| Compound | Symmetry | System | experiment | Theory | Result |
|---|---|---|---|---|---|
| Ti2VSiP5 | P21/c | - | - | r2SCAN+rVV10 | density 4.44 g/cm³; cohesive energy 4.95 eV/atom; states at Fermi level 0.196 per eV per atom |
| Ta2Cr2C3 | R-3m | - | - | r2SCAN meta-GGA | density 10.63 g/cm³; energy above competing phases 29 meV/atom; cohesive energy 6.90 eV/atom; states at Fermi level 0.24 per eV per atom |
| SrZr(BO3)2 | R-3 | - | - | r2SCAN meta-GGA | density 4.02 g/cm³; energy above competing phases -3 meV/atom; cohesive energy 6.86 eV/atom |
| Cs3PrN2 | Pbcn | no spin | - | r2SCAN meta-GGA | density 5.27 g/cm³ |
| CuHfF2 | I-4 | - | - | r2SCAN meta-GGA | density 8.98 g/cm³; energy above competing phases 108 meV/atom; cohesive energy 5.51 eV/atom; states at Fermi level 0.22 per eV per atom |
| BiSnCl5 | P-1 | - | - | r2SCAN+rVV10 | density 4.65 g/cm³; energy above competing phases 3 meV/atom; cohesive energy 3.02 eV/atom |
| h-Fe3O4 | Cmcm | - | Fe3O4 (Fd-3m): density 5.18 g/cm³ (298 K) | r2SCAN+U | density 5.56 g/cm³; energy above competing phases 91 meV/atom |
| Ga2O | P-1 | - | Ga2O (phase not stated): density 4.77 g/cm³ | r2SCAN meta-GGA | density 5.46 g/cm³; energy above competing phases 50 meV/atom; cohesive energy 3.97 eV/atom; states at Fermi level 0.11 per eV per atom |
| Cs40Na10CrAg9Bi20 | P-1 | - | - | r2SCAN meta-GGA | density 4.73 g/cm³; energy above competing phases 13 meV/atom |
| Ga5RuO4 | P-1 | - | - | r2SCAN meta-GGA | density 7.41 g/cm³; energy above competing phases 130 meV/atom; cohesive energy 4.59 eV/atom |
| K4Al3Si3O12 | P-43n | - | - | r2SCAN meta-GGA | density 2.14 g/cm³; energy above competing phases 16 meV/atom; cohesive energy 5.71 eV/atom; states at Fermi level 0.01 per eV per atom |
| Sc2Ge | P4/nmm | - | - | r2SCAN meta-GGA | density 4.36 g/cm³; energy above competing phases 57 meV/atom; cohesive energy 4.74 eV/atom; states at Fermi level 0.55 per eV per atom |